Calculated properties

According to r²SCAN, LaPO3 (R3m) (at the lattice parameters of LaAsO3) has a nearest-neighbor distance averaged over all atoms of 1.785 angstrom and a mean bond length between the P site and its 3 nearest neighbours of 1.636 angstrom.